First-principles data

r2SCAN gives Ca5Ni16H19 [P4/mmm] a ΔEf of -0.32 eV atom⁻¹.
r²SCAN+rVV10 predicts that TiSiOF₆ [P1, triclinic] has a volume of 12.7 Å³ per atom.